Calculated properties

(010) strontium zinc oxide surface (No. 62), d_slab = 6.6 Å by HLE16 → electron affinity 2.83 eV
(110) lanthanum dititanate surface (No. 12), d_slab = 17.3 Å by vdW-DF-cx → electron affinity 2.06 eV
TlGeI3 (Pnma), (010) surface, 6.5 Å film by DFT (PBEsol) → electron affinity 3.92 eV
(100) Sr₂HfS₄ surface (No. 55), d_slab = 18.2 Å by r2SCAN meta-GGA → electron affinity 3.44 eV
(010) Pb₃CdSSe₃ surface (No. 8), d_slab = 8.4 Å by DFT (PBEsol) → electron affinity 3.49 eV
(001) cobalt phosphoselenide surface (No. 198), d_slab = 8.3 Å by HSE06 hybrid DFT → electron affinity 4.57 eV
Sc5AlN6 (Cmmm), (010) surface, 19.8 Å film by r2SCAN meta-GGA → electron affinity 2.96 eV
(110) Cs₂Ga₂As₂O surface (No. 12), d_slab = 7.6 Å by r2SCAN meta-GGA → electron affinity 1.44 eV